Simulation summary

| crystal | symmetry | case | theory | remark | result |
|---|---|---|---|---|---|
| MoO₂F₂ adsorbate on Mo(111) | - | - | rev-vdW-DF2 | this method missed its lab check | adsorbate binding energy (negative = attractive) -5.49 eV; formation energy ΔE_f with respect to solid molybdenum and gaseous HF, H₂O and H₂ -5.92 eV |
| amorphous hydrogenated silicon carbonitride (a-SiCN:H) containing 39 at.% hydrogen (Si₃₆N₂₂C₂₈H₅₄ model) | - | one CO molecule, one cell's bottleneck, 13 Si/10 C/3 N ring, center 1.81 Å from nearest pristine-glass atom, min. contact 2.27 Å (O–H) | r2SCAN+rVV10 | the glass is a bond-switching model; for the intact gas, which may also react with the glass | hop length 5.7 Å; maximum net displacement of a glass atom in the jump over the barrier 0.2 Å; diffusion barrier of that individual hop from its less stable site, with coarser settings 0.54 eV; hopping barrier for that one jump from its deeper minimum, using coarser settings 0.69 eV |
| polar orthorhombic (Pca21) ZrO2 with Gd on 6.25% of the cation sites, Si on 3.12% of the cation sites and compensating vacancies on 1.56% of the O sites | - | stress-free, one quasi-random Zr29Gd2SiO63 cell, single domain, axis 1 the long one and 3 along the polarization as counted from fluorite | r2SCAN+rVV10 | not checked against measurements | piezoelectric tensor component e31 -0.49 C/m2; piezoelectric tensor component e32 -1.26 C/m2; piezoelectric tensor component e15 0.14 C/m2; piezoelectric tensor component e24 0.89 C/m2 |
| oxygen vacancy near the a-Al₂O₃/a-InGa₃Zn₂O₈ interface | - | 5.1 Å into the amorphous Al2O3 from interface 2, total charge +1, reaction: H in the O vacancy → the vacancy + H on a nearby anion | DFT (r2SCAN) | one path at one site in one model; the products have a lower arrangement; not checked against measurements | reverse energy barrier 0.13 eV; reaction energy 1.82 eV |
| hydroxylated m-ZrO₂(1̄11) at a bridging OH coverage of 4.5 nm⁻² | - | surface Zr atom (bonded to 6 O, and to O of the adsorbate; 1.7 Å below the adsorbate-free surface's top heavy atom) beside intact adsorbed MeOH, surface coverage 0.75 nm⁻² | HSE06 ΔSCF on r2SCAN+rVV10 geometries | its lab check passed, but had no case like this; a bond of the surface opens; less sure for a transition metal in a compound | E_B(Zr 3d5/2) − E_B(substrate Zr 3d5/2) 0.07 eV |
| gas-phase dissociative electron attachment e⁻ + CuH(vtms) → CuH⁻ + SiMe3(vinyl) | - | vtms: vinyltrimethylsilane | r2SCAN-D4//ωB97X-D3(BJ) | not checked against measurements | thermodynamic threshold energy at 0 K 0.96 eV |
| WSi2 | I4/mmm | free-standing 1.26 nm diameter [110] nanowire, 42 atoms per repeat, as W14Si28, 300 K, current along the wire | DFT (r2SCAN) | not checked against measurements; magnetic here, unlike the bulk, perhaps spuriously; functionals differ widely on its moments; its moments gain little, and may vanish with more k-points; the k-mesh may miscount a channel | G_ball 2.59 G₀; Sharvin conductance per unit area 0.162 ×10¹⁵ S/m²; ballistic conductance per unit area normalised by its bulk value 1.23; σ/σ_bulk (same constant τ) 0.271; majority-spin ballistic conductance fraction G_maj/(G_maj + G_min) 64 % |
| gaseous MoH(CO) | - | name: carbonylhydridomolybdenum | CCSD(T)//ωB97X-D3(BJ) | not checked against measurements | ionization energy without geometry relaxation 8.00 eV; AIE 7.06 eV |
| zinc-blende Si₀.₅Ge₀.₅ | No. 216 | vacant Si site paired with B incorporated on the Si sublattice, an ordered alloy, charge -1, Cs symmetry, local vibrational mode: the 3rd highest of 3, mainly a stretch of Ge-B | DFT (r2SCAN) | another spin is lower in r2SCAN | kinetic energy distribution (KED) fraction for the B atom in the defect 0.90; squared amplitude of the normalized mass-weighted eigenvector on a Ge atom 2.19 Å from the defect B 0.04; displacement angle θ relative to ⟨111⟩ (defect B) 9 ° |
| InGaZnO₄ (amorphous) | - | Ga atom (bonded to 4 O; 3.86 Å from the defect) at an O vacancy holding one H (charge -1; as H on metal; the missing O was bonded to 1 Ga and 2 Zn; nearest metals Ga at 1.8 Å, Zn at 2.1 Å, In at 2.5 Å, Zn at 3.0 Å and Zn at 3.4 Å) | DFT (r2SCAN) | not checked against measurements; a learned potential made the glass; metals trap two of the electrons, and in HSE06 such forms are almost never as stable as charge +1; includes a lasting rearrangement of the glass; without the cell's charged background, about 0.2 eV higher per unit of positive charge; with the core hole its sign may differ | initial-state Ga 1s core-level binding energy shift relative to the Ga average in the defect-free film 0.08 eV; initial-state chemical shift of the Ga 1s XPS binding energy from the same atom's defect-free value 0.14 eV |
| Au | No. 225 | free-standing (111) nanofilm (thickness 0.95 nm), 4 ML thick | RPBE on rescaled r2SCAN geometries | - | Fermi-level DOS per atom 0.314 states/(eV atom) |
| Cl substituting for Ru at the Σ3 (112)[11̄0] symmetric tilt grain boundary in CsCl-type RuAl | - | solute coverage of 1.15 nm⁻² | DFT (r2SCAN) | - | shortest Cl-Ru contact 2.42 Å; shortest Cl-Al contact 2.43 Å; Bader partial charge on the Cl solute -0.85 e; segregation-induced normal expansion of the grain boundary, relative to the undecorated boundary 0.04 Å |
| F in place of one Si atom 3.4 Å below the Si/Ti-terminated TiSi(210) surface | - | axes b < c < a | rev-vdW-DF2 | - | signed vertical distance of F above the clean slab's top atoms -3.11 Å; distance of F from the ideal lattice position 0.78 Å; minimum F–Ti interatomic distance 1.98 Å; Bader charge on F -0.85 e; largest shift in a host atom's position 0.23 Å |
| gas-phase dissociation CoCl2(NMe3)⁺ (in loosely held pieces) → CoCl(NMe3) + Cl⁺ | - | - | ωB97M-V//ωB97X-D3(BJ) | not checked against measurements; a ground state's spin is unsure | dissociation energy at 0 K 7.93 eV |
| amorphous TiO₂ with 4.1 OH/nm² | - | reaction C4H9S* + H* → BuSH at a full inhibitor layer of butanethiol (bound by BuSH + OH* → C4H9S* + H2O; 2.7 per nm²), 1.46 nm² supercell | HSE06-D3(BJ)//r2SCAN+rVV10 | r2SCAN+rVV10 missed its lab check on layers' densities and losses; a higher saddle may lie on the way; one patch of a glass that a learned potential made; the reference surface relaxed to a lower form | energy barrier to reaction 0.93 eV |
| gas-phase dissociation La(SiH3)3⁺ (rearranged) → La(SiH3)2 + SiH3⁺ | - | - | ωB97M-V//ωB97X-D3(BJ) | not checked against measurements | dissociation energy at 0 K 4.45 eV |